Crystal; System; Theory; Remark; Result
rock-salt magnesia; Re(Mg), spin-polarized, total moment 3 μB at charge state +2 and 2 μB at charge state +1; r2SCAN; such energies were too low in their lab check; "vertical emission energy for radiative capture of an electron by the defect in charge state +2 1.60 eV; E_abs for electron photoemission to the conduction band from q = +1 (vertical) 3.95 eV; E_em for hole capture at q = +1 (vertical, if radiative) 1.74 eV; vertical optical ionization energy, hole to the valence band, initial charge state +2 4.10 eV"
wurtzite Al0.67Sc0.33N(0001) film sandwiched between Ti-terminated TiN(111) electrodes under short-circuit conditions; 8 cation planes thick, ordered alloy with zigzag chains of the rarer cation, rock-salt TiN strained to fit the film, abrupt single-domain model, with Ta in place of the metal of the electrode's first plane at its top interface, polarized away from the top interface, planes counted from the interface that the polarization points away from; r²SCAN+rVV10; "not checked against measurements; the electrode is strained by up to 5.6%; an electrode reconstructed"; "g(E_F) for cation layer 7 0.011 per eV per cation; g(E_F) for cation layer 8 0.045 per eV per cation"